Calculated properties

Formula, Symmetry, Functional, Result
C8H16CuN8Ni, #2, r²SCAN+rVV10, elastic constant (C45) 1.5 GPa; elastic constant (C46) -0.2 GPa; elastic constant (C56) -1.3 GPa
SrAu2In2, Pnma, r²SCAN, elastic constant (C44) 27.8 GPa; elastic constant (C55) 17.1 GPa; elastic constant (C66) 17.3 GPa
CoFeP2O7, #1, r²SCAN+U, elastic constant (C11) 185 GPa; elastic constant (C12) 121 GPa; elastic constant (C13) 82.7 GPa; elastic constant (C22) 224 GPa; elastic constant (C23) 117 GPa; elastic constant (C33) 162 GPa
CrTiTe4, #12, r²SCAN+rVV10, elastic constant (C11) 41.9 GPa; elastic constant (C12) 26.2 GPa; elastic constant (C13) 21.2 GPa; elastic constant (C22) 81.6 GPa; elastic constant (C23) 15.6 GPa; elastic constant (C33) 73.8 GPa